With DFT (PBEsol), we obtain for ordered Ag2SiTe0.5S0.5Se2 (Pmc21) ((2,2) superlattice) (remark: doubtful: the gap is so narrow that the bands may be inverted) a conduction-band effective mass of 0.10 m0.
With DFT-LDA, we obtain for orthorhombic HfTiV<sub>4</sub>Mo<sub>2</sub>N<sub>4</sub> (Pmn2<sub>1</sub>) (2 + 2 superlattice) a density of states N(E) averaged over approximately E<sub>F</sub> ± 0.4 eV of 0.662 states/eV per atom.
With DFT (PBEsol), we obtain for rhombohedral Zn<sub>4</sub>SeTe<sub>3</sub> (R3m) a reciprocal of the direction-averaged inverse hole effective mass of 0.186 m0, an isotropic shear modulus μ (Hill approximation) of 24.81 GPa, a VRH Young's modulus of 64.40 GPa, an elastic tensor component C<sub>11</sub> of 91.23 GPa, an elastic tensor component C<sub>12</sub> of 36.21 GPa and an elastic tensor component C<sub>13</sub> of 31.18 GPa.
With rVV10, we obtain for a free-standing 2D crystal of ErHCl (two layers, turned 180°, Cl over Cl) a length of lattice vector a of 3.802 Å, a height difference Δz between the highest and lowest atoms of 15.84 Å and a center-to-center interlayer distance of 9.649 Å.
Calculations on hexagonal Gd<sub>2</sub>Ni<sub>2</sub>SnGe (P-6m2) (1 + 1 superlattice) with DFT (PBEsol) yield a formation enthalpy of -0.69 eV/atom.
With r2SCAN+rVV10, we obtain for tetragonal MnNiSeS (P-4m2) (4 + 4 superlattice) a reflectivity at 589 nm of 39.83 %, a refractive index n (λ = 589 nm) of 2.471, an extinction coefficient at 589 nm of 2.092, a refractive index n (λ = 193 nm) of 1.675 and an extinction coefficient at 193 nm of 1.431.
With r2SCAN+D3(BJ), we obtain for tetragonal SmBiO<sub>2</sub>Br<sub>2</sub> (P4mm) (1 + 1 superlattice) a maximum site-projected spin moment of 4.881 μB.
With optB86b-vdW, we obtain for rhombohedral MgHf<sub>2</sub>C (R-3m) a density of states N(E) averaged over approximately E<sub>F</sub> ± 0.4 eV of 0.459 states/eV per atom.